DFT results

crystal  space group  system  theory  ⁶⁹Ga quadrupole coupling constant [MHz]  Voronoi spin population of the atom [electrons]
wurtzite GaN  P63mc  Sr on Ga's site, charge +1, spin 1, about Cs symmetry, nucleus: Ga with 4 N at 1.93 to 1.95 Å, 3.33 Å from the atom with the most spin, mean of 2 alike  r2SCAN on HSE06 geometries  -4.00  -0.002